NiCaBN (P4/nmm) | DFT (PBE) | V/N: 12 Å³/atom
AlSb2O6 (P42/mnm) | r2SCAN meta-GGA | E_f: -1.9 eV/atom